ωB97X-D3(BJ) predicts that gaseous RuHCl3(CO)2 has a net dipole moment of 4.62 D.

HSE06-D3(BJ)//r2SCAN+rVV10 gives the reaction Mg(C5H5)2(g) → MgC5H5* + C5H5* (dissociative adsorption; MgC5H5 goes to the Ga atom and C5H5 to the As atom) at two top atoms that surface each other across a trough (bare Ga and bare As) on clean (110) surface of GaAs (1.35 nm² slab cell) (remark: r2SCAN+rVV10 missed its lab check on barriers; a lower path may exist) an E<sub>a</sub> from an intermediate of 2.54 eV, an apparent barrier referenced to separated reactants of 1.23 eV, a reverse barrier of 0.70 eV and a ΔE‡_overall, largest rise from any state to a subsequent one of 2.54 eV.

RPBE on rescaled rev-vdW-DF2 geometries gives a substitutional O atom in the topmost atomic layer of the stepped Rh(211) surface (O moves off-site on relaxation) (remark: the same calculation in rev-vdW-DF2 missed its lab check on pure metals) a substitution energy ΔE<sub>sub</sub> (O reservoir: H<sub>2</sub>O gas minus H<sub>2</sub>, Rh reservoir: solid Rh) of 0.78 eV and a segregation energy ΔE<sub>seg</sub> referenced to a like site 4.5 Å beneath the surface (negative values favour this site) of -3.08 eV.

r2SCAN-D4/SMD//B3LYP-D4 gives the aqueous reaction with reactants H<sub>2</sub>O<sub>2</sub> and GeH(OH)<sub>2</sub>(GeH<sub>3</sub>) and products H<sub>2</sub>O and GeH(OH)<sub>2</sub>(OGeH<sub>3</sub>) (solutes in molecular (undissociated) form, 1 M in pure water, implicit solvation only) (remark: checked against only a few measurements) a Gibbs free energy of reaction at 25 °C of -367.5 kJ mol⁻¹.